Computed values

Calculations on the gas-phase reaction InCl2(acac) → InCl2 + acac (acac: acetylacetonato) with ωB97M(2)//PBE0-D3(BJ) (remark: not checked against measurements) yield a bond dissociation enthalpy at 298 K of 373.2 kJ/mol.

With ωB97M-V//PBE0-D3(BJ), we obtain for the gas-phase reaction ZrF2(OH)2 → ZrF2(OH) + OH (remark: not checked against measurements) a bond dissociation enthalpy at 298 K of 533.3 kJ/mol, a Gibbs energy of reaction at 298 K and 1 bar of 490 kJ/mol, a Gibbs energy of reaction at 500 K and 1 bar of 461 kJ/mol and a Gibbs energy of reaction at 700 K and 1 bar of 434 kJ/mol.

With PBE0-D3(BJ), we obtain for the gas-phase reaction Ru(hfac)2(CO)2 → Ru(hfac)(CO)2 + hfac (hfac: hexafluoroacetylacetonato) (remark: not checked against measurements) a bond dissociation enthalpy at 298 K of 322.2 kJ/mol and a reaction entropy at 298 K and 1 bar of 240 J/(mol K).

With PBE0-D3(BJ), we obtain for the gas-phase reaction MoCl2(NH2)3 → MoCl(NH2)3 + Cl (remark: a ground state's spin is unsure) a bond dissociation enthalpy at 298 K of 327.5 kJ/mol and a reaction entropy at 298 K and 1 bar of 158 J/(mol K).

With ωB97M(2)//PBE0-D3(BJ), we obtain for the gas-phase reaction TiF3(OH) → TiF2(OH) + F a bond dissociation enthalpy at 298 K of 553.4 kJ/mol.

Calculations on the gas-phase reaction Ir(C5Me5)(chd) → Ir(chd) + C5Me5 (chd: 1,3-cyclohexadiene) with ωB97M(2)//PBE0-D3(BJ) (remark: not checked against measurements) yield a bond dissociation enthalpy at 298 K of 564.9 kJ/mol.

Calculations on the gas-phase reaction Rh(allyl)(CO)3 → Rh(CO)3 + allyl with CCSD(T)//PBE0-D3(BJ) (remark: not checked against measurements; the program warned about an electronic state) yield a bond dissociation enthalpy at 298 K of 249.5 kJ/mol.

Calculations on the gas-phase reaction Ga(NH2)2(NMe2) → Ga(NH2)2 + NMe2 with CCSD(T)//PBE0-D3(BJ) (remark: not checked against measurements) yield a bond dissociation enthalpy at 298 K of 326.9 kJ/mol.

Calculations on the gas-phase reaction BHI2 → BI2 + H with ωB97M(2)//PBE0-D3(BJ) (remark: not checked against measurements) yield a bond dissociation enthalpy at 298 K of 426.6 kJ/mol.

With ωB97M-V//PBE0-D3(BJ), we obtain for the gas-phase reaction LaCp2(SMe) → LaCp2 + SMe (remark: not checked against measurements) a bond dissociation enthalpy at 298 K of 372.7 kJ/mol, a Gibbs energy of reaction at 298 K and 1 bar of 330 kJ/mol, a Gibbs energy of reaction at 500 K and 1 bar of 298 kJ/mol and a Gibbs energy of reaction at 700 K and 1 bar of 267 kJ/mol.

Calculations on the gas-phase reaction YCl2(hmds) → YCl2 + hmds (hmds: bis(trimethylsilyl)amido) with CCSD(T)//PBE0-D3(BJ) (remark: not checked against measurements) yield a bond dissociation enthalpy at 298 K of 512.0 kJ/mol.

With CCSD(T)//PBE0-D3(BJ), we obtain for the gas-phase reaction Si(NMe2)(OH)3 → Si(NMe2)(OH)2 + OH (remark: not checked against measurements) a bond dissociation enthalpy at 298 K of 565.9 kJ/mol.

With CCSD(T)//PBE0-D3(BJ), we obtain for the gas-phase reaction W(iPr)Cl5 → WCl5 + iPr (remark: spin-orbit coupling is treated only roughly) a bond dissociation enthalpy at 298 K of 89.4 kJ/mol.

With CCSD(T)//PBE0-D3(BJ), we obtain for the gas-phase reaction Ru(MeCp)(dmpd) → Ru(dmpd) + MeCp (dmpd: 2,4-dimethylpentadienyl) (remark: not checked against measurements) a bond dissociation enthalpy at 298 K of 552.1 kJ/mol.

With ωB97M(2)//PBE0-D3(BJ), we obtain for the gas-phase reaction Be(OMe)2 → Be(OMe) + OMe (remark: not checked against measurements) a bond dissociation enthalpy at 298 K of 498.6 kJ/mol.

Calculations on the gas-phase reaction LaCp2(SiMe3) → LaCp2 + SiMe3 with ωB97M-V//PBE0-D3(BJ) (remark: not checked against measurements) yield a bond dissociation enthalpy at 298 K of 238.9 kJ/mol, a Gibbs energy of reaction at 298 K and 1 bar of 189 kJ/mol, a Gibbs energy of reaction at 500 K and 1 bar of 153 kJ/mol and a Gibbs energy of reaction at 700 K and 1 bar of 117 kJ/mol.

With PBE0-D3(BJ), we obtain for the gas-phase reaction SiMe3(OtBu) → SiMe2(OtBu) + Me a bond dissociation enthalpy at 298 K of 372.8 kJ/mol and a reaction entropy at 298 K and 1 bar of 170 J/(mol K).

Calculations on the gas-phase reaction Sc(dmap)3 → Sc(dmap)2 + dmap (dmap: 1-dimethylamino-2-propoxo) with ωB97M-V//PBE0-D3(BJ) (remark: not checked against measurements; the functionals disagree widely) yield a bond dissociation enthalpy at 298 K of 530.0 kJ/mol, a Gibbs energy of reaction at 298 K and 1 bar of 459 kJ/mol, a Gibbs energy of reaction at 500 K and 1 bar of 410 kJ/mol and a Gibbs energy of reaction at 700 K and 1 bar of 361 kJ/mol.

Calculations on the gas-phase reaction PH2F → PH2 + F with PBE0-D3(BJ) yield a bond dissociation enthalpy at 298 K of 447.6 kJ/mol and a reaction entropy at 298 K and 1 bar of 128 J/(mol K).

Calculations on the gas-phase reaction YCl3(NH3) → YCl3 + NH3 with r2SCAN-D4//PBE0-D3(BJ) (remark: not checked against measurements) yield a bond dissociation enthalpy at 298 K of 141.9 kJ/mol.

With r2SCAN-D4//PBE0-D3(BJ), we obtain for the gas-phase reaction Li(nacnac) → Li + nacnac (nacnac: N,N'-dimethyl-2,4-pentanediiminato) (remark: not checked against measurements) a bond dissociation enthalpy at 298 K of 377.6 kJ/mol.

Calculations on the gas-phase reaction RuO → Ru + O with ωB97M(2)//PBE0-D3(BJ) (remark: not checked against measurements; spin-orbit coupling is treated only roughly) yield a bond dissociation enthalpy at 298 K of 473.1 kJ/mol.

Calculations on the gas-phase reaction BiBr3 → BiBr2 + Br with CCSD(T)//PBE0-D3(BJ) (remark: not checked against measurements) yield a bond dissociation enthalpy at 298 K of 241.2 kJ/mol.

With PBE0-D3(BJ), we obtain for the gas-phase reaction WCl5(NHMe2) → WCl5 + HNMe2 (remark: this method missed its lab check; spin-orbit coupling is treated only roughly) a bond dissociation enthalpy at 298 K of 123.5 kJ/mol and a reaction entropy at 298 K and 1 bar of 170 J/(mol K).

Calculations on the gas-phase reaction ZnCl(StBu) → ZnCl + StBu with ωB97M-V//PBE0-D3(BJ) (remark: not checked against measurements) yield a bond dissociation enthalpy at 298 K of 330.2 kJ/mol, a Gibbs energy of reaction at 298 K and 1 bar of 283 kJ/mol, a Gibbs energy of reaction at 500 K and 1 bar of 248 kJ/mol and a Gibbs energy of reaction at 700 K and 1 bar of 214 kJ/mol.

Calculations on the gas-phase reaction B(NH2)2(NMe2) → B(NH2)2 + NMe2 with CCSD(T)//PBE0-D3(BJ) (remark: not checked against measurements) yield a bond dissociation enthalpy at 298 K of 468.9 kJ/mol.

With PBE0-D3(BJ), we obtain for the gas-phase reaction Ru(CO)4(PEt3) → Ru(CO)3(PEt3) + CO (remark: this method missed its lab check) a bond dissociation enthalpy at 298 K of 155.2 kJ/mol and a reaction entropy at 298 K and 1 bar of 163 J/(mol K).

With r2SCAN-D4//PBE0-D3(BJ), we obtain for the gas-phase reaction AlMeCl2(AsH3) → AlMeCl2 + AsH3 (remark: this method missed its lab check) a bond dissociation enthalpy at 298 K of 47.3 kJ/mol.

Calculations on the gas-phase reaction GaMe2(NHEt) → GaMe2 + NHEt with ωB97M(2)//PBE0-D3(BJ) (remark: not checked against measurements) yield a bond dissociation enthalpy at 298 K of 369.4 kJ/mol.

Calculations on the gas-phase reaction AlMe2(NMe2) → AlMe2 + NMe2 with CCSD(T)//PBE0-D3(BJ) (remark: not checked against measurements) yield a bond dissociation enthalpy at 298 K of 404.0 kJ/mol.

With CCSD(T)//PBE0-D3(BJ), we obtain for the gas-phase reaction ZnEt2(C2H4) → ZnEt2 + C2H4 (remark: not checked against measurements; a ligand is only loosely held) a bond dissociation enthalpy at 298 K of 14.0 kJ/mol.

With CCSD(T)//PBE0-D3(BJ), we obtain for the gas-phase reaction CoCl3 → CoCl2 + Cl (remark: a large T1 diagnostic) a bond dissociation enthalpy at 298 K of 181.1 kJ/mol.